First-principles data

- CaIn2As [P4/mmm, #123]: hybrid DFT (HSE06) bulk elastic modulus 42 GPa
- L12 TiPd3: BLYP bulk elastic modulus 154 GPa
- Ga4Al3N4As3 [Imm2, #44]: DFT (r2SCAN) bulk elastic modulus 127 GPa
- Gd3HfO [P-4m2, #115]: DFT (r2SCAN) bulk elastic modulus 68 GPa
- CuNiSn8 [C222, #21]: PET-OMat-S (machine-learned potential) bulk elastic modulus 43 GPa
- Cd4HgZnS6 [P3m1], on the lattice of Cd4HgZnSe6: DFT (PBEsol) bulk elastic modulus 32 GPa
- Pb2STe [P4/mmm, #123]: DFT (PBEsol) bulk elastic modulus 50 GPa
- Zr2VAg [P4/mmm, #123]: MACE-MPA-0 (machine-learned potential) bulk elastic modulus 89 GPa
- Cd5S3SeTe [R3m]: SevenNet-l3i5 (machine-learned potential) bulk elastic modulus 64 GPa
- Zr4TiIn5 [P4/mmm, #123]: SevenNet-0 (machine-learned potential) bulk elastic modulus 94 GPa
- ZrPd3Ge2Si2 [Pm, #6]: MACE-MPA-0 (machine-learned potential) (remark: doubtful: it relaxed to a cell whose proportions differ from the given one's by over 8%) bulk elastic modulus 107 GPa
- Fe7Ni [I4/mmm, #139]: DFT (r2SCAN) bulk elastic modulus 187 GPa
- Na2ThSb2 [P-3m1, #164]: hybrid DFT (HSE06) bulk elastic modulus 38 GPa
- Rb2K2HgP2 [R-3m, #166]: DFT (r2SCAN) bulk elastic modulus 17 GPa
- InAl3As4 [I4/mmm, #139]: DFT (PBEsol) bulk elastic modulus 84 GPa
- Co9B2Ge4 [I-42m, #121]: SevenNet-0 (machine-learned potential) bulk elastic modulus 188 GPa
- Ga2AlP3 [C222]: DFT (r2SCAN) bulk elastic modulus 89 GPa
- In2BiSbO8 [Immm, #71]: MACE-MPA-0 (machine-learned potential) bulk elastic modulus 143 GPa
- Pb6IrO [P-31m, #162]: DFT (r2SCAN) bulk elastic modulus 43 GPa
- WIr2Co [Ama2]: DFT (r2SCAN) bulk elastic modulus 325 GPa
- TiCo6Al6 [Immm]: PET-OMat-S (machine-learned potential) bulk elastic modulus 141 GPa
- Mg5Ag6Al [Immm, #71], using the Mg5Ag6In cell parameters: DFT (PBEsol) bulk elastic modulus 66 GPa
- IrAgZnGa [F-43m, #216]: DFT (LDA) bulk elastic modulus 198 GPa
- IrCo4Rh2 [R3m, #160]: MACE-MPA-0 (machine-learned potential) bulk elastic modulus 249 GPa